Simulation summary

compound & theory & result \\
\hline
Cu Σ11(113) GB + V_Cu (tight site, 2× cell) & HSE06 (our DFT code, on a learned potential's structure, coarse mesh) & segregation energy per defect -0.111 eV; grain boundary formation energy 1.086 J/m^2 \\
oxygen on a monolayer of Al on Au on Al(111) at +2% strain & the mean of r2SCAN and BEEF-vdW & ΔE$_{ads}$(O, θ = 1/4 ML) -4.81 eV; ΔE$_{ads}$(O, 1/4 → 1/2 ML) -4.96 eV; energy to exchange the top two layers with adsorbed oxygen 2.4 eV atom⁻¹ \\
Be jump between two O neighbors of Si⁴⁺ in amorphous SiO$_2$ (structure A, around site 40, Si-O-Si = 128° and 128°) & HSE06 hybrid DFT & energy of formation relative to the atom in the silicon crystal 0.29 eV \\
sample 9 of the contact of amorphous Ti$_{0.50}$Si$_{0.50}$ on silicon with Si replaced by Al at plane 4, site 4 (4 Si neighbours) & r2SCAN (our DFT code, unrelaxed) & segregation energy E$_{seg}$ from the bulk -0.97 eV; electron injection barrier shift 0.602 eV \\
As for Si in the film (site 1, with 3 Ti and 2 Si as neighbours) at a contact of amorphous Ti0.50Si0.50 on Si, sample 7 & HSE06 with spin–orbit coupling & segregation energy E$_{seg}$ from the bulk -1.15 eV; electron injection barrier shift -0.06 eV \\
Σ3 (111) twin boundary in molybdenum with oxygen replacing the host atom at one spacious site per 2 boundary unit cells & r2SCAN (our DFT code, on a learned potential's structure, grain ang: 15, mesh ang: 32) & segregation energy per defect -0.0900 eV; grain boundary formation energy 2.00 J/m^2 \\
As-doped a-Ti$_{0.50}$(Si,Ge)0.50/Si$_{0.5}$Ge$_{0.5}$ contact stack (sample 7, dopant substituted for Ge at site 3 of the amorphous film, local environment of 1 Ti and 3 Si) & r2SCAN (VASP, unrelaxed) & segregation energy E$_{seg}$ from the bulk -0.95 eV; electron injection barrier shift -0.110 eV \\
oxygen on a monolayer of Rh on Ru on Ag(111) at +1.6% strain & r2SCAN (VASP, free layers: 2) & ΔE$_{ads}$(O, θ = 1/4 ML) -2.48 eV; ΔE$_{ads}$(O, 1/4 → 1/2 ML) -1.73 eV; E$_{ads}$(O) from 1/2 to 1 ML -1.19 eV \\